{"formula": "Ag4CuAuN2Te8", "sg": "P-4", "xc": "hybrid DFT (HSE06)", "remark": "doubtful: the cell and its end members may not have kept one structure", "mixing energy relative to Ag2CuNTe4 and Ag2AuNTe4 in the P-421m structure [meV atom⁻¹]": 1.541}